Compound	Space group	Functional	Remark	Result
Bi2Cs2LiSc	Ibam, orthorhombic	r2SCAN+rVV10 shifted to the HSE06 gap	-	refractive index at 589 nm (along a) 3.42; refractive index at 589 nm (along b) 3.16; refractive index at 589 nm (along c) 3.47
K2PmSe4Tb	P2/m, monoclinic	r2SCAN+rVV10 shifted to the HSE06 gap	4f levels left out	calculated onset above band gap 0.66 eV; onset of direct absorption at 10 per μm 3.44 eV; direct absorption at 589 nm 0.00 per μm; efficiency of an ideal solar cell 0.5 μm thick by direct absorption 2.2 %
MgRhY	Pnma, orthorhombic	r2SCAN meta-GGA	metallic, and in good metals electrons carry most of the heat	electronic thermal conductivity by Wiedemann Franz at 300 K 29 W/(m K); bulk over shear modulus 2.76; longitudinal sound speed 4.69 km/s; transverse sound speed 2.32 km/s; mean sound speed 2.60 km/s; Debye temperature 283 K; minimum lattice thermal conductivity 0.69 W/(m K)
Ag3CuF6	P21/c, monoclinic	r2SCAN meta-GGA	-	electron mass (at 8° from a) 3.0 m_e; electron mass (at 8° from the normal to the ab plane) 5.3 m_e
Ba3Co2O9Ru	Cm, monoclinic	r2SCAN+U shifted to the HSE06 gap	-	refractive index at long wavelengths 2.36; electronic permittivity 5.56; refractive index at 589 nm 2.52; birefringence at long wavelengths 0.159; birefringence at 589 nm 0.220; onset of direct absorption at 1 per μm 2.69 eV
C8H14N2O2	P-1, triclinic	r2SCAN meta-GGA	-	r2SCAN gap without the coupling 3.29 eV
GaMnPSr	P4/nmm, tetragonal	r2SCAN+rVV10	metallic, and in good metals electrons carry most of the heat	bulk over shear modulus 2.66; longitudinal sound speed 4.08 km/s; transverse sound speed 2.04 km/s; mean sound speed 2.29 km/s; Debye temperature 243 K; minimum lattice thermal conductivity 0.58 W/(m K)
NTiZr	C2/m, monoclinic	r2SCAN meta-GGA	-	site moments (Zr) 0.04 μB; site moments (Ti) 0.08 μB
hexagonal CW	-	r2SCAN meta-GGA	-	mean Bader basin volume (W) 11.4 Å³; mean Bader basin volume (C) 9.4 Å³
C4H14ClErO9	C2/c	r2SCAN+rVV10	-	elastic constant (C11) 78.5 GPa; elastic constant (C12) 35.1 GPa; elastic constant (C13) 30.3 GPa; elastic constant (C22) 42.4 GPa; elastic constant (C23) 14.2 GPa; elastic constant (C33) 56.9 GPa
AgC4O12Zn3	C2, monoclinic	r2SCAN meta-GGA	-	distance to the next valence band of its spin 0.02 eV
Bi2S2Se	Immm, orthorhombic	r2SCAN shifted to the HSE06 gap+SOC	-	calculated onset above band gap 0.08 eV; onset of direct absorption at 10 per μm 1.16 eV; direct absorption at 589 nm 46 per μm; efficiency of an ideal solar cell 0.5 μm thick by direct absorption 14.1 %